Calculated properties

Formula	System	Theory	Remark	Result
amorphous SiO2 (OH/Si = 1/6, modeled as Si36O75H6)	one CO2 molecule, lowest-energy interstitial site of one cell, centre 2.77 Å from the nearest pristine host atom, shortest contact with the host O···H 2.69 Å, static configuration	r2SCAN+rVV10	the glass is a bond-switching model	7th highest harmonic vibrational wavenumber of the guest in the rigid glass 100 1/cm; 8th highest harmonic vibrational wavenumber of the guest in the rigid glass 70 1/cm; 9th highest harmonic vibrational wavenumber of the guest in the rigid glass 60 1/cm
densified SiO2 glass	one Xe atom, at the transition state in the bottleneck of one simulation cell, within a ring of 9 Si and 9 O, centered 1.83 Å from the nearest atom of the unperturbed glass, shortest contact Xe···O 2.68 Å	r2SCAN+rVV10	the glass is a bond-switching model	ω_harm of the guest (highest mode, fixed host) 190 1/cm; 2nd highest guest harmonic frequency in the frozen-host approximation 110 1/cm
Si32C16O48H32 supercell representing OSG (SiCOH) with one CH2 bridge per three oxygen bridges	one N2 molecule, transition state at the bottleneck of one simulation cell, in a ring of 9 Si, 3 C and 6 O atoms, centered 0.67 Å from the nearest atom of the unperturbed glass, shortest contact N–H 2.25 Å	r2SCAN+rVV10	the glass is a bond-switching model	ω_harm of the guest (highest mode, fixed host) 2490 1/cm; 2nd highest guest harmonic frequency in the frozen-host approximation 250 1/cm; 3rd highest harmonic frequency from the guest-only partial Hessian 240 1/cm; 4th highest harmonic vibrational wavenumber of the guest in the rigid glass 190 1/cm; 5th highest harmonic vibrational wavenumber of the guest in the rigid glass 130 1/cm
Si4O5N2 in non-crystalline form	one N2 molecule, at one cell's bottleneck, in a ring of 7 Si, 3 N and 4 O atoms, centred 2.13 Å from the nearest atom of the undisturbed glass, closest contact N to O 2.53 Å, at the transition state	r2SCAN+rVV10	a learned potential made the glass	ω_harm of the guest (highest mode, fixed host) 2450 1/cm; 2nd highest guest harmonic frequency in the frozen-host approximation 320 1/cm; 3rd highest harmonic frequency from the guest-only partial Hessian 310 1/cm; 4th highest harmonic vibrational wavenumber of the guest in the rigid glass 220 1/cm; 5th highest harmonic vibrational wavenumber of the guest in the rigid glass 190 1/cm
non-crystalline silicon oxycarbide containing 9 atom % C but no H (simulation cell Si42C10O64)	one N2 molecule, TS at one cell's bottleneck, 12 Si/1 C/11 O ring, center 2.82 Å from nearest undisplaced glass atom, min. contact N–O 2.90 Å	r2SCAN+rVV10	the glass is a bond-switching model; for the intact gas, which may also react with the glass; the top is approximate, as no saddle converged	ω_harm of the guest (highest mode, fixed host) 2500 1/cm; 2nd highest guest harmonic frequency in the frozen-host approximation 150 1/cm; 3rd highest harmonic frequency from the guest-only partial Hessian 120 1/cm; 4th highest harmonic vibrational wavenumber of the guest in the rigid glass 100 1/cm; 5th highest harmonic vibrational wavenumber of the guest in the rigid glass 90 1/cm
hydrogenated amorphous carbon (a-C:H) with 36% H (modelled as C96H54)	one NH3 molecule, at one cell's lowest site, centred 2.67 Å from the nearest atom of the undisturbed glass, closest contact H to H 2.36 Å, at rest	r2SCAN+rVV10	the glass is a bond-switching model; for the intact gas, which may also react with the glass	7th highest harmonic vibrational wavenumber of the guest in the rigid glass 240 1/cm; 8th highest harmonic vibrational wavenumber of the guest in the rigid glass 220 1/cm; 9th highest harmonic vibrational wavenumber of the guest in the rigid glass 170 1/cm; 10th highest harmonic vibrational wavenumber of the guest in the rigid glass 110 1/cm; 11th highest harmonic vibrational wavenumber of the guest in the rigid glass 80 1/cm; 12th highest harmonic vibrational wavenumber of the guest in the rigid glass 60 1/cm
hydrogenated amorphous silicon carbonitride (SiCN:H) with 39% H (modelled as Si36N22C28H54)	one CO2 molecule, at one cell's lowest site, centred 2.51 Å from the nearest atom of the undisturbed glass, closest contact O to H 2.20 Å, at rest	r2SCAN+rVV10	the glass is a bond-switching model; for the intact gas, which may also react with the glass	7th highest harmonic vibrational wavenumber of the guest in the rigid glass 60 1/cm; 8th highest harmonic vibrational wavenumber of the guest in the rigid glass 50 1/cm; 9th highest harmonic vibrational wavenumber of the guest in the rigid glass 50 1/cm
borophosphosilicate glass with three B and two P to 14 Si (modelled as Si28B6P4O75)	one He atom, at one cell's bottleneck, in a ring of 5 Si, 1 B, 1 P and 7 O atoms, centred 2.23 Å from the nearest atom of the undisturbed glass, closest contact He to B 2.41 Å, at the transition state	r2SCAN+rVV10	the glass is a bond-switching model	ω_harm of the guest (highest mode, fixed host) 400 1/cm; 2nd highest guest harmonic frequency in the frozen-host approximation 200 1/cm
HfO2 in non-crystalline form	one Ne atom, lowest-energy interstitial site of one cell, centre 2.54 Å from the nearest pristine host atom, shortest contact with the host Ne···O 2.60 Å, static configuration	r2SCAN+rVV10	a learned potential made the glass	ω_harm of the guest (highest mode, fixed host) 200 1/cm; 2nd highest guest harmonic frequency in the frozen-host approximation 150 1/cm; 3rd highest harmonic frequency from the guest-only partial Hessian 100 1/cm
Si30C10O55H30 model of organosilicate glass (SiCOH) with a methyl-to-silicon ratio of 1:3	one CH4 molecule, guest at the transition state in a single cell's bottleneck, centred 1.16 Å from the closest atom of the undisturbed network, shortest nonbonded contact H···H = 2.15 Å	r2SCAN+rVV10	the glass is a bond-switching model	7th highest harmonic vibrational wavenumber of the guest in the rigid glass 1340 1/cm; 8th highest harmonic vibrational wavenumber of the guest in the rigid glass 1330 1/cm; 9th highest harmonic vibrational wavenumber of the guest in the rigid glass 1320 1/cm; 10th highest harmonic vibrational wavenumber of the guest in the rigid glass 370 1/cm; 11th highest harmonic vibrational wavenumber of the guest in the rigid glass 290 1/cm; 12th highest harmonic vibrational wavenumber of the guest in the rigid glass 250 1/cm
amorphous carbon-doped silicon oxide (SiCOH) with a methyl/Si molar ratio of two thirds (represented by Si27C18O45H54)	one CH4 molecule, guest stationary in the most stable position of one cell, its centre 2.68 Å from the nearest atom of the empty glass, nearest guest–host pair H–H at 2.36 Å	r2SCAN+rVV10	the glass is a bond-switching model	7th highest harmonic vibrational wavenumber of the guest in the rigid glass 1320 1/cm; 8th highest harmonic vibrational wavenumber of the guest in the rigid glass 1310 1/cm; 9th highest harmonic vibrational wavenumber of the guest in the rigid glass 1300 1/cm; 10th highest harmonic vibrational wavenumber of the guest in the rigid glass 200 1/cm; 11th highest harmonic vibrational wavenumber of the guest in the rigid glass 150 1/cm; 12th highest harmonic vibrational wavenumber of the guest in the rigid glass 140 1/cm
Ta2O5 in non-crystalline form	one H2 molecule, lowest-energy interstitial site of one cell, centre 2.59 Å from the nearest pristine host atom, shortest contact with the host H···O 2.36 Å, static configuration	r2SCAN+rVV10	a learned potential made the glass	ω_harm of the guest (highest mode, fixed host) 4370 1/cm; 2nd highest guest harmonic frequency in the frozen-host approximation 460 1/cm; 3rd highest harmonic frequency from the guest-only partial Hessian 350 1/cm; 4th highest harmonic vibrational wavenumber of the guest in the rigid glass 250 1/cm; 5th highest harmonic vibrational wavenumber of the guest in the rigid glass 230 1/cm; 6th highest harmonic vibrational wavenumber of the guest in the rigid glass 190 1/cm
amorphous carbon-doped silicon oxide (SiCOH) with a methyl/Si molar ratio of unity (represented by Si22C22O33H66)	one H2O molecule, lowest-energy interstitial site of one cell, centre 2.29 Å from the nearest pristine host atom, shortest contact with the host H···O 2.09 Å, static configuration	r2SCAN+rVV10	the glass is a bond-switching model	7th highest harmonic vibrational wavenumber of the guest in the rigid glass 140 1/cm; 8th highest harmonic vibrational wavenumber of the guest in the rigid glass 120 1/cm; 9th highest harmonic vibrational wavenumber of the guest in the rigid glass 100 1/cm
amorphous SiCN:H with a hydrogen content of 21 at.% (simulation cell Si46N32C26H28)	one H2 molecule, guest stationary in the most stable position of one cell, its centre 2.16 Å from the nearest atom of the empty glass, nearest guest–host pair H–H at 2.15 Å	r2SCAN+rVV10	the glass is a bond-switching model; for the intact gas, which may also react with the glass	ω_harm of the guest (highest mode, fixed host) 4270 1/cm; 2nd highest guest harmonic frequency in the frozen-host approximation 500 1/cm; 3rd highest harmonic frequency from the guest-only partial Hessian 350 1/cm; 4th highest harmonic vibrational wavenumber of the guest in the rigid glass 290 1/cm; 5th highest harmonic vibrational wavenumber of the guest in the rigid glass 140 1/cm
amorphous SiOCN with 11% H (modelled as Si40O40N18C10H14)	one HCl molecule, at one cell's bottleneck, in a ring of 9 Si, 2 C, 4 N and 3 O atoms, centred 1.8 Å from the nearest atom of the undisturbed glass, closest contact H to H 1.91 Å, at the transition state	r2SCAN+rVV10	the glass is a bond-switching model; for the intact gas, which may also react with the glass	ω_harm of the guest (highest mode, fixed host) 2830 1/cm; 2nd highest guest harmonic frequency in the frozen-host approximation 540 1/cm; 3rd highest harmonic frequency from the guest-only partial Hessian 380 1/cm; 4th highest harmonic vibrational wavenumber of the guest in the rigid glass 230 1/cm; 5th highest harmonic vibrational wavenumber of the guest in the rigid glass 170 1/cm
TiO2 in non-crystalline form	one Ar atom, transition-state structure in one cell's limiting constriction, whose centre lies 1.16 Å from the nearest atom of the undistorted network, shortest contact 2.50 Å from guest Ar to host Ti	r2SCAN+rVV10	a learned potential made the glass; bonds of the glass change; the gas only turns or shifts at the saddle; the barrier is only a lower bound for its path; a lower path may be missing	ω_harm of the guest (highest mode, fixed host) 290 1/cm; 2nd highest guest harmonic frequency in the frozen-host approximation 200 1/cm